1. WGeSi, (110) film, about 12 Å thick: PBE unit-cell parameter a 4.645 Å, b-axis lattice constant 8.075 Å, mean distance to the closest neighbouring atom 2.568 Å, thickness between the outermost atoms 9.716 Å
2. HfZrO4 (I-4m2), (100) surface, 6.0 Å film: vdW-DF-C09 electron affinity 2.89 eV
3. ordered In0.5Ga0.5S (No. 160), freestanding sheet, N = 3 layers: PET-MAD-S 1.6+D3(BJ) (machine-learned potential) energy of cleavage 0.32 J m-2
4. Be3Te2S (No. 9): PBEsol static relative permittivity 8.6
5. BaPtSb (No. 187), (11-20) face, 4.6-Å-thick slab: PBE work function 3.51 eV
6. CuAu-ordered In0.5Al0.5As (No. 115), neutral V_{Al} defect, referenced to the elemental phases, 32 atoms per supercell, biaxial ε∥ = -2.4% in (001): PBEsol formation energy E_f 3.55 eV